First-principles data

We ran WC on Sb substituting for Si in Pd3Ni3GeSi2 (P31m) (1 in 6) and found that its density of states within about 0.4 eV of the Fermi level is 0.250 states/eV per atom.
We ran GGA-PBEsol on a neutral Y-site vacancy (next to 2 Bi, 6 Mg and 6 Y) in Mg5Y6Bi intermetallic (Immm) (24-atom cell) and found that its density of states within about 0.4 eV of the Fermi level is 0.912 states/eV per atom.
We ran HSE06 on the yttrium scandium phosphide Y4ScP5 (I4/m) and found that its density of states within about 0.4 eV of the Fermi level is 0.055 states/eV per atom.
We ran HSE06 on Na substituting for Ca in calcium lanthanum nitride CaLaN4 (C2) (1 in 4) and found that its density of states within about 0.4 eV of the Fermi level is 0.363 states/eV per atom.
When a neutral Ni-on-Te antisite (5-fold site) in Ni6AlTe2 (Cm) (36-atom cell) is calculated with GAM, the density of states within about 0.4 eV of the Fermi level is 0.994 states/eV per atom, the spin polarisation near the Fermi level is -13.09 %, the net spin moment of the cell is 1.442 μB and the largest spin moment on one atom is 0.784 μB.
When Rh7Ni2 intermetallic (P-31m) is calculated with GGA-PBEsol, the density of states within about 0.4 eV of the Fermi level is 1.587 states/eV per atom, the spin polarisation near the Fermi level is -0.96 % and the largest spin moment on one atom is 0.280 μB.
We ran r²SCAN on Cs substituting for Ba (9-fold site) in barium strontium platinum oxide Ba3SrPt2O9 (P-3m1) (1 in 6) and found that its density of states within about 0.4 eV of the Fermi level is 0.682 states/eV per atom.
When Mg2Ni3In intermetallic (P6_3/mmc) is calculated with OFR2, the density of states within about 0.4 eV of the Fermi level is 0.685 states/eV per atom.
We ran PBEsol+SOC on VFeNiZn3 intermetallic (I4/mmm) (remark: doubtful) and found that its density of states within about 0.4 eV of the Fermi level is 0.814 states/eV per atom, its largest spin moment on one atom is 2.365 μB and its largest orbital moment on one atom, in size is 0.068 μB.
We ran MS-PBEl on Lu3Ni2PdPb3 intermetallic (P-62m) and found that its density of states within about 0.4 eV of the Fermi level is 0.444 states/eV per atom.
When Mg substituting for Ge in niobium digermanide (P3_212) (1 in 18) is calculated with GGA-PBEsol, the density of states within about 0.4 eV of the Fermi level is 0.349 states/eV per atom.
We ran r2SCAN+SOC on neutral W on the Ta site in TaW4 intermetallic (I4/m) (25-atom cell) and found that its density of states within about 0.4 eV of the Fermi level is 0.342 states/eV per atom.
When Ta2Rh3 intermetallic (Fdd2) is calculated with r²SCAN, the density of states within about 0.4 eV of the Fermi level is 0.610 states/eV per atom.
We ran GGA-PBEsol on CaNi8 intermetallic (I4/mmm) and found that its density of states within about 0.4 eV of the Fermi level is 1.556 states/eV per atom, its spin polarisation near the Fermi level is -54.28 % and its largest spin moment on one atom is 0.535 μB.
When Hf substituting for Ti in TiV7 intermetallic (R-3m) (1 in 4) is calculated with GGA-PBEsol, the density of states within about 0.4 eV of the Fermi level is 1.642 states/eV per atom.
When the ruthenium lead boride Ru8PbB9 (R3m) (close pair) is calculated with r²SCAN, the density of states within about 0.4 eV of the Fermi level is 0.291 states/eV per atom.